## gas-phase dissociation GaMe3(AsH3)⁺ → GaMe3⁺ + AsH3
ωB97M-V//ωB97X-D3(BJ) results
remark: not checked against measurements
0 K dissociation energy: 0.72 eV

## cubic Mo3Si [Pm-3n], O hopping between interstitial positions, rate-limiting transition state for 3D diffusion, O with 4 Mo and 1 Si neighbors
r2SCAN results
vibrational quantum of O for the lower of two modes orthogonal to the reaction coordinate (rigid host): 62 meV
upper local-mode energy ħω_⊥ of oxygen transverse to the path (frozen host): 100 meV

## tetragonal (P42/nmc) Hf0.5Zr0.5O2 with La on 12.5% of the cation sites and compensating vacancies on 3.12% of the O sites, clamped to the polar phase's (111) plane at 0% biaxial strain, in its own lowest orientation, one quasi-random Hf14Zr14La4O62 cell
PBEsol results
remark: the same calculation in r2SCAN+rVV10 missed its lab check; the tetragonal cell is distorted, and is tetragonal only on average
average low-frequency dielectric constant at constant strain: 34.4
out-of-plane static permittivity at fixed strain, fourfold axis about 55° from the film normal: 29.5
minimum principal value of the static relative permittivity tensor at fixed strain: 28.2
intermediate principal clamped static permittivity ε^S: 33.1
maximum principal static dielectric constant, strain-clamped: 41.8

## wurtzite AlN [P63mc], N on Al's site, charge -1, spin 1/2, about Cs symmetry, nucleus: Al with 4 N at 1.89 to 1.90 Å, 5.89 Å from the atom with the most spin, mean of 2 alike
DD-PBE0 on HSE06 geometries results
remark: the isotropic part lacks core polarization
isotropic hyperfine parameter a for ²⁷Al: 2.50 MHz
²⁷Al anisotropic hyperfine constant b (A∥ = a + 2b): 0.24 MHz

## formation of PtH(SiH3)(CH3)2 from Pt(CH3)2 and SiH4 by gas-phase oxidative addition
collision theory for hard spheres 5 Å across results
remark: not checked against measurements; no saddle was found, and the real rate may be far lower; may be far slower at low pressure
log10 k∞ at 100 °C (upper limit, k∞ in cm³ molecule⁻¹ s⁻¹): -9.4
log10 k∞ at 200 °C (upper limit, k∞ in cm³ molecule⁻¹ s⁻¹): -9.3
log10 k∞ at 300 °C (upper limit, k∞ in cm³ molecule⁻¹ s⁻¹): -9.3
log10 k∞ at 400 °C (upper limit, k∞ in cm³ molecule⁻¹ s⁻¹): -9.3

## a-InGaZnO4 cooled at a rate of 270 × 10¹² K/s, nearest metal to an H on metal at interstitial H (charge -1)
r2SCAN ΔSCF results
remark: not checked against measurements; a learned potential made the glass; some sites aren't minima in HSE06; some sites include a lasting rearrangement of the glass; most sites probably have a lower form
1σ of the Zn 2p CLS (N = 14 sites with Zn as that atom): 0.32 eV

## a-InZnO (In:Zn = 1:3), O atom (neighbours Zn at 1.89 Å (which has 4 O), Zn at 1.94 Å (4 O), Zn at 1.98 Å (4 O), Zn at 2.08 Å (4 O)), defect-free, melt-quenched sample 2, broadened by 1 eV, energy scale aligned to the experimental peak of ZnO
r2SCAN with a full core hole results
remark: not checked against measurements; a learned potential made the glass
O K-edge XAS peak cross-section (1st of 3 peaks): 1.18 Mb
X-ray absorption cross-section σ at the 2nd of 3 O K-edge peaks: 1.00 Mb
photoabsorption cross-section σ at the 3rd of 3 O K-edge peaks: 0.49 Mb

## methylated amorphous SiO2 with 2.8 Si-CH3/nm² and 1.4 OH/nm² (model of SiOCH), reaction OH* + PhCOOH → C7H5O2* + H2O (PhCOOH = benzoic acid), 1.45 nm² supercell
r2SCAN+rVV10 results
remark: one patch of a glass that a learned potential made; the slab may have a lower form
QTAIM charge of the reacting Si atom at the transition state: 3.35 e
QTAIM charge of the reacting H atom at the transition state: 0.63 e

## N atom adsorbed on Mo(110) at a NH precoverage of 12.5 nm⁻², surface cell area 1.12 nm²
rev-vdW-DF2 results
minimum adsorbate–surface N–Mo distance: 1.97 angstrom

## polar orthorhombic (Pca21) Hf0.5Zr0.5O2 with Cd on 6.25% of the cation sites and compensating vacancies on 3.12% of the O sites, stress-free, one quasi-random Hf15Zr15Cd2O62 cell, single domain, axis 1 the long one and 3 along the polarization as counted from fluorite
r2SCAN+rVV10 results
remark: not checked against measurements
piezoelectric coefficient e33: -1.17 C m⁻²
piezoelectric coefficient e31: -1.05 C m⁻²
piezoelectric coefficient e32: -1.51 C m⁻²
piezoelectric coefficient e15: -0.10 C m⁻²
piezoelectric coefficient e24: 0.58 C m⁻²

## tetragonal Ge2LuNi2 [I4/mmm], r2SCAN lattice parameters and atomic positions
HSE06 + Boltzmann transport with a constant relaxation time results
remark: the same calculation in r2SCAN missed its lab check on Hall coefficients for a constant mean free path; the mean Hall coefficient's sign depends on the scattering that is assumed
weak-field ordinary Hall coefficient at 295 K with the magnetic field along the a axis: 1.58 ×10⁻¹⁰ m³/C
RH (ordinary, B → 0, B ∥ c, T = 295 K, negative if electron-like): -0.905 ×10⁻¹⁰ m³/C
low-field ordinary Hall constant at 295 K, averaged over field directions (positive if hole-like): 0.754 ×10⁻¹⁰ m³/C

## amorphous In-Ga-Zn oxide (In:Ga:Zn = 2:2:1), In atom (bonded to 5 O; 3.89 Å from the defect) at interstitial H (charge -1; as H on metal; nearest metals In at 1.8 Å, Ga at 1.9 Å, Zn at 3.3 Å, In at 3.4 Å and In at 3.4 Å)
r2SCAN results
remark: such values missed their lab check, which had only other elements; a learned potential made the glass; usually not the lowest form at this charge; includes a lasting rearrangement of the glass
indium-115 quadrupolar coupling C_Q: 152 MHz
electric field gradient asymmetry parameter: 0.50

## third transition state in the aqueous cleavage of the Si-O bond of Si(CH3)(OH)2-OSiH3 (a cluster model of a low-k organosilicate) by HF with acetic acid, 3 further explicit waters, etchant at 1 mol/L, its parts already together, associative path; at this point: Si-O breaks and 2 H transfers
B3LYP-D4/C-PCM results
Si–O distance to the leaving group: 1.956 angstrom
magnitude of the imaginary wavenumber: 320 cm⁻¹

## benzene adsorbed on bare Si(100), with buckled dimers (p(2×2)), molecular adsorbate, areal density 0.85 nm⁻²
r2SCAN+rVV10 results
remark: this method missed its lab check
adsorption energy E_ads (negative = exothermic): -1.77 eV

## Sn-doped t-HfO2 (P42/nmc, 12.5% Sn on cation sites), zero external stress, random alloy modelled by one Hf28Sn4O64 SQS
r2SCAN results
remark: not checked against measurements; the tetragonal cell is distorted, and is tetragonal only on average
shortest lattice parameter of the pseudocubic cell: 5.070 angstrom
intermediate pseudocubic lattice constant: 5.076 angstrom
length of the longest pseudocubic cell edge: 5.252 angstrom

## ZrO2:(Al,Nb) in the polar Pca2₁ phase, on 12.5% and 12.5% of cation sites respectively, zero external stress, random alloy modelled by one Zr24Al4Nb4O64 SQS
HSE06 on r2SCAN+rVV10 geometries results
remark: not checked against measurements
calculated bandgap (counting any defect levels): 4.62 eV